When Hf on Zr's site next to Y on Zr's site in monoclinic ZrO2 in P21/c (charge -1, atom: Y with 7 O at 2.17 to 2.35 Å, part of the defect) is calculated with r2SCAN ΔSCF (remark: such values missed their lab check, which had only other elements), the Y 3d core-level shift with respect to Y_Zr in the -1 charge state is 0.02 eV, the Y 3d initial-state CLS vs. Y_Zr (q = -1) is 0.02 eV and the final-state screening term in ΔE<sub>B</sub>(Y 3d) relative to Y_Zr(q = -1) is 0.00 eV.
We ran r2SCAN-D4//ωB97X-D3(BJ) on the intermediate complex on the reactant side of the transition state for the gas-phase insertion Pt(CH<sub>3</sub>)<sub>2</sub>(CO)<sub>2</sub> + SiF<sub>2</sub> → Pt(SiF<sub>2</sub>CH<sub>3</sub>)(CH<sub>3</sub>)(CO)<sub>2</sub> (singlet) (remark: not checked against measurements) and found that its enthalpy minus the summed enthalpies of the isolated reactants, all at 298 K is -55.5 kJ mol⁻¹.
We ran harmonic transition-state theory on RPBE//rev-vdW-DF2 on the elementary step Si<sub>2</sub>H<sub>6</sub>* → SiH<sub>3</sub>SiH<sub>2</sub>* + H* on the Si-precovered (15.8 per nm²) Si-terminated PtSi(011) surface, axes b < a < c (1.58 nm² cell) (remark: the search may have missed a lower arrangement of the layer) and found that its log10 of the reactive sticking probability at 300 °C is -11.3.
We ran rev-vdW-DF2 on the band of the torsion of OH bonded to Si (one mode per cell) at the reacting site after the step O-H* + SiMe3(OMe) → O-SiMe2(OMe)* + CH4 on hydroxylated (101) face of α-cristobalite SiO<sub>2</sub> with 4.9 OH nm⁻² present as single silanols (1.6 nm² cell) (remark: not checked against measurements; the product may have lower forms; less sure, as it couples to atoms that were held) and found that its IR band intensity per simulation cell (electric field along the surface normal) is 4.2 km/mol.